First-principles data

The complex formed by a gallium vacancy defect and a silicon-for-gallium substitution in zinc-blende gallium phosphide (charge +1, spin 3/2, about Cs symmetry, nucleus: P with 3 Ga at 2.34 to 2.37 Å, 3.92 Å from the atom with the most spin, mean of 2 alike) was studied in r2SCAN on HSE06 geometries (remark: the ground state is unsure; the isotropic part lacks core polarization), where its isotropic component of the phosphorus-31 hyperfine tensor equals 154 MHz and its ³¹P dipolar HFC A_dip (A∥ = A_iso + 2A_dip) equals 62.2 MHz.